Simulation summary

formula & space group & system & theory & result \\
\hline
Ga₄NAs₃ & Cm & - & r²SCAN & a-axis length 12.59 angstrom; b-axis lattice constant 3.819 angstrom; length of lattice vector c 6.608 angstrom; cell angle beta (conventional cell) 100.5 deg \\
GaAlNAs & R3m & Te on the As site (Te_As), 1 out of 7 & PBE & density of states N(E) averaged over approximately EF ± 0.4 eV 0.131 states/eV per atom \\
LaYTa₂O₈ & P2 & P on the O site (P_O) (site 2 of 4), 1 out of 16 & HSE06@PBE & calculated largest Eg near the Fermi energy 1.443 eV; calculated energy gap between occupied and unoccupied states 1.278 eV; total spin magnetic moment of the cell 1 Bohr magnetons; maximum site-projected spin moment 0.264 Bohr magnetons \\
PtNiSi2 & Pmn21 & (100) surface, 7.0 Å film & PBEsol & average nearest-neighbour interatomic distance 2.303 angstrom; film thickness (nucleus to nucleus) 5.252 angstrom; smallest interatomic separation 2.229 angstrom \\